Calculated properties

GGA-PBEsol predicts that Co7NiB8 in Pm (remark: doubtful: the average over energy may be far from the value at the Fermi level itself, and can even change the other way) has a density of states within about 0.4 eV of the Fermi level of 0.326 states/eV per atom. r2SCAN-L gives ScNi$_{2}$Al$_{2}$ in #129 a density of states within about 0.2 eV of the Fermi level of 0.639 states/eV per atom.